Simulation summary

Calculations on a (11-20) slab of GaBP2 [P3m1] (slab thickness = 7.1 Å) with HSE06@PBE yield an E_vac − E_VBM of 5.6 eV.
With DFT-PBEsol, we obtain for MoMnCo2P2 [Pmn2_1] a volumetric mass density of 8.050 g/cm3, a mean nearest-neighbour (NN) spacing of 2.259 Å, an a of 3.540 Å, a b-axis length of 5.793 Å, a c of 6.652 Å and a mean Mo–neighbor distance (13 nearest neighbors) of 2.652 Å.
With DFT-PBEsol, we obtain for Si3Ge2Sn [P3m1] a bulk modulus of 72 GPa.
Calculations on a neutral nitrogen vacancy in Ti2CN [R-3m] (28-atom supercell, elemental reference states) with DFT-PBEsol yield a defect formation energy of 2.7 eV.
Calculations on a neutral phosphorus vacancy in Mg4P2Se [P4/mmm] (28-atom supercell, elemental reference states) with PET-OMat-S (machine-learned potential) yield a defect formation energy of 0.5 eV.
With PET-OMAD-S+D3(BJ) (machine-learned potential), we obtain for ordered CsPbBr1.5Cl1.5 [Fmmm] a heat of formation of -1.5 eV/atom.
Calculations on ordered Hf0.5Ti0.5MoO4 [P2] with DFT-PBEsol yield a total magnetic moment per atom of 0.3 Bohr magnetons per atom.
With PET-OMAD-S+D3(BJ) (machine-learned potential), we obtain for an isolated sheet of hafnium disulfide (HfS2) [P6_3mc] (4 ML) a cleavage energy Ecl of 0.7 J/m^2.